substrate-free ZrO2 film with a thickness of 6 cation layers, cut parallel to the (010) plane of the polar Pca21 crystal, polar axis along c, 2 O per surface replaced by 2 F each, per 27 Å² cell by r2SCAN+rVV10 (remark: not checked against measurements; it may have no barrier to the lower form; only metastable) -> change from the bulk in the spacing between cation layers 1 and 2 (counted from the face with the higher vacuum level) -0.4 %, change from the bulk in the spacing between cation layers 2 and 3 (counted from the face with the higher vacuum level) 0.0 %, change from the bulk in the spacing between cation layers 3 and 4 (counted from the face with the higher vacuum level) 0.9 %, change from the bulk in the spacing between cation layers 4 and 5 (counted from the face with the higher vacuum level) -1.4 %, change from the bulk in the spacing between cation layers 5 and 6 (counted from the face with the higher vacuum level) 8.7 %
free-standing (001) slab of nonpolar orthorhombic (Pbcn) Hf0.5Zr0.5O2 with 5 cation layers, orientation given in the axes of a 5.0 × 5.7 × 5.2 Å cell, Hf planes alternating with Zr planes, both faces clean by r2SCAN+rVV10 (remark: this method missed its lab check) -> change from the bulk in the spacing between cation layers 1 and 2 (counted from the surface, mean of both faces) -1.1 %, change from the bulk in the spacing between cation layers 2 and 3 (counted from the surface, mean of both faces) 0.6 %
free-standing slab model of the (010) surface of polar orthorhombic Pmn2_1 HfO2 containing 4 cation layers, indexing cell: 3.4 × 5.1 × 3.8 Å, adsorbates: none by r2SCAN+rVV10 (remark: this method missed its lab check) -> change from the bulk in the spacing between cation layers 1 and 2 (counted from the surface, mean of both faces) 1.1 %, change from the bulk in the spacing between cation layers 2 and 3 (counted from the surface, mean of both faces) 0.6 %
unsupported (001) thin film of brookite-phase TiO2 with 10 cation layers, indexing cell: 9.2 × 5.4 × 5.1 Å, adsorbates: none by r2SCAN+rVV10 (remark: this method missed its lab check) -> change from the bulk in the spacing between cation layers 1 and 2 (counted from the surface, mean of both faces) 9.1 %, change from the bulk in the spacing between cation layers 2 and 3 (counted from the surface, mean of both faces) -0.4 %, change from the bulk in the spacing between cation layers 3 and 4 (counted from the surface, mean of both faces) -0.1 %, change from the bulk in the spacing between cation layers 4 and 5 (counted from the surface, mean of both faces) -0.2 %, change from the bulk in the spacing between cation layers 5 and 6 (counted from the surface, mean of both faces) 0.1 %